First-principles data

CsY3Cu2Te6 (C2/m) | r2SCAN+rVV10 | formation energy: -1.3 eV per atom
NiAgSn2 (No. 164) | r2SCAN | formation energy: -0.1 eV per atom
MgAl2S4 (No. 74) | r2SCAN | formation energy: -1.4 eV per atom
LaZn3As3 (No. 62) | r2SCANh | formation energy: -0.8 eV per atom
KBiGeS4 (No. 14) | r2SCAN | formation energy: -0.7 eV per atom
Ca5MnO6 (No. 12) | r2SCANh | formation energy: -3.0 eV per atom
Cd4Te3Se (No. 25) | r2SCAN+rVV10 | formation energy: -0.6 eV per atom
ZrVZn (No. 139) | r2SCAN+rVV10 | formation energy: -0.1 eV per atom
Er2CdS4 (Fd-3m) | r2SCAN+rVV10 | formation energy: -2.0 eV per atom
CuGeAsS (No. 160) | r2SCAN | formation energy: -0.3 eV per atom
ZrPdZn (P63/mmc) | r2SCAN | formation energy: -0.6 eV per atom
CaAl5 (No. 63) | r2SCAN | formation energy: -0.1 eV per atom
Hf14Al28C35O (No. 146), no spin | r2SCAN | formation energy: -0.5 eV per atom
anti-CdI2-type Ta2C | rev-vdW-DF2 | formation energy: -0.6 eV per atom; vs lab value: formation enthalpy = -197.6 kJ/mol (α, hexagonal, 298 K)
LiCuO2 (C2/m) | r2SCAN | formation energy: -1.3 eV per atom
bcc Sm, no spin | r2SCAN | formation energy: 0.1 eV per atom